r²SCAN+rVV10 gives Sr3Pt4Sb4 (strontium platinum antimonide) (Immm) an Im ε_inter at ħω = 0.5 eV of 35, an Im ε_inter at ħω = 0.75 eV of 25, an Im ε_inter at ħω = 1 eV of 14, an Im ε_inter at ħω = 1.25 eV of 14, an Im ε_inter at ħω = 1.5 eV of 15 and an Im ε_inter at ħω = 2 eV of 9.1. r2SCAN gives Sr2Au4InSn3 intermetallic (P-4m2) an Im ε_inter at ħω = 0.5 eV of 45, an Im ε_inter at ħω = 0.75 eV of 35, an Im ε_inter at ħω = 1 eV of 21, an Im ε_inter at ħω = 1.25 eV of 18, an Im ε_inter at ħω = 1.5 eV of 18 and an Im ε_inter at ħω = 2 eV of 16. r2SCAN gives Ti6ZnSb2 (P-62m) an Im ε_inter at ħω = 0.5 eV of 49, an Im ε_inter at ħω = 0.75 eV of 44, an Im ε_inter at ħω = 1 eV of 33, an Im ε_inter at ħω = 1.25 eV of 30, an Im ε_inter at ħω = 1.5 eV of 25 and an Im ε_inter at ħω = 2 eV of 19. r2SCAN predicts that Hf3Cu4Ge4 (hafnium copper germanide) (Immm) has an Im ε_inter at ħω = 0.5 eV of 48, an Im ε_inter at ħω = 0.75 eV of 28, an Im ε_inter at ħω = 1 eV of 26, an Im ε_inter at ħω = 1.25 eV of 20, an Im ε_inter at ħω = 1.5 eV of 17 and an Im ε_inter at ħω = 2 eV of 18. r2SCAN gives Sr3Ga2Ge2 (strontium gallium germanide) (C2/m) an Im ε_inter at ħω = 0.5 eV of 9.9, an Im ε_inter at ħω = 0.75 eV of 12, an Im ε_inter at ħω = 1 eV of 13, an Im ε_inter at ħω = 1.25 eV of 13, an Im ε_inter at ħω = 1.5 eV of 15 and an Im ε_inter at ħω = 2 eV of 11. r2SCAN predicts that Ba2Pd4InAs3 (barium palladium indium arsenide) (P-4m2) has an Im ε_inter at ħω = 3 eV of 6.9 and an Im ε_inter at ħω = 5 eV of 6.5. r2SCAN predicts that LaInAl intermetallic (Immm) has an Im ε_inter at ħω = 0.5 eV of 13, an Im ε_inter at ħω = 0.75 eV of 9.8, an Im ε_inter at ħω = 1 eV of 14, an Im ε_inter at ħω = 1.25 eV of 22, an Im ε_inter at ħω = 1.5 eV of 24 and an Im ε_inter at ħω = 2 eV of 15. r²SCAN+rVV10 gives C20H20F6O4PS12 (P-1) an Im ε_inter at ħω = 3 eV of 1.9 and an Im ε_inter at ħω = 5 eV of 1.8. r2SCAN gives Sc4Co3Cu intermetallic (P4/mmm) an Im ε_inter at ħω = 0.5 eV of 30, an Im ε_inter at ħω = 0.75 eV of 18, an Im ε_inter at ħω = 1 eV of 18, an Im ε_inter at ħω = 1.25 eV of 18, an Im ε_inter at ħω = 1.5 eV of 14 and an Im ε_inter at ħω = 2 eV of 14. r2SCAN predicts that Ni3Ge (nickel germanide) (P63/mmc) has an Im ε_inter at ħω = 3 eV of 7.9 and an Im ε_inter at ħω = 5 eV of 9.9. r2SCAN predicts that La3Ag3Au2 (P-62m) has an Im ε_inter at ħω = 3 eV of 7.8 and an Im ε_inter at ħω = 5 eV of 5.7. r2SCAN gives SrMg5Ge3 (strontium magnesium germanide) (Cmcm) an Im ε_inter at ħω = 3 eV of 24 and an Im ε_inter at ħω = 5 eV of 5.1. r2SCAN gives Cu8Ag (Immm) an Im ε_inter at ħω = 3 eV of 6.4 and an Im ε_inter at ħω = 5 eV of 6.3. r2SCAN gives NbVW4 intermetallic (P4/mmm) an Im ε_inter at ħω = 0.5 eV of 83, an Im ε_inter at ħω = 0.75 eV of 45, an Im ε_inter at ħω = 1 eV of 36, an Im ε_inter at ħω = 1.25 eV of 34, an Im ε_inter at ħω = 1.5 eV of 30 and an Im ε_inter at ħω = 2 eV of 23. r2SCAN predicts that YZrCu (C2/m) has an Im ε_inter at ħω = 3 eV of 10 and an Im ε_inter at ħω = 5 eV of 6.2. r2SCAN gives Mg5Ni intermetallic (C2/m) an Im ε_inter at ħω = 0.5 eV of 66, an Im ε_inter at ħω = 0.75 eV of 45, an Im ε_inter at ħω = 1 eV of 46, an Im ε_inter at ħω = 1.25 eV of 45, an Im ε_inter at ħω = 1.5 eV of 36 and an Im ε_inter at ħω = 2 eV of 28.